Calculated properties

[r2SCAN meta-GGA] MgCdS2 (space group Cm): energy difference ΔE with respect to the Pmc21 ordered configuration = 2.651 meV atom⁻¹
[SevenNet-0 (machine-learned potential)] SnPbGe2 (space group Pmn21): energy difference ΔE with respect to the Pmc21 ordered configuration = 7.780 meV atom⁻¹